formula & space group & experiment & method & remark & result \\
\hline
Ga9Ru3Y2 & Cmcm & - & DFT-r2SCAN & - & enthalpy of formation -0.58 eV per atom \\
N-Nb2O5 & C2/m & Nb2O5 (amorphous): band gap = 3.4 eV; Nb2O5 (monoclinic): density = 4.6 g/cm³; Nb2O5 (orthorhombic, Pbam): band gap = 3.5 eV & r2SCANh & - & computed minimum direct energy gap 3.41 eV; computed fundamental gap including spin–orbit effects 2.96 eV; ρ_calc 4.50 g/cm³; formation energy ΔEcp relative to the most competing phases -76 meV/atom \\
Sc4Sb3Te & Pm-3m & - & r2SCAN+rVV10 & - & average volume per atom 25.1 A^3/atom \\
La5B2O2N4 & C2/m & - & DFT-r2SCAN & - & magnetic moment 0.00 Bohr magnetons per atom \\
Mg23Sr6 & Fm-3m & - & DFT-r2SCAN & - & enthalpy of formation -0.08 eV per atom \\
alpha-PbO2-type magnesium hydride & - & - & r2SCAN+rVV10 & - & shear modulus 37 GPa; E 89 GPa \\
Gd3AsO7 & Pnma & - & DFT-r2SCAN & the magnetic order is undecided & magnetic moment 0.00 Bohr magnetons per atom \\
HfSnO4 & Cmmm & - & DFT-HSE06 & - & computed minimum direct energy gap 4.17 eV \\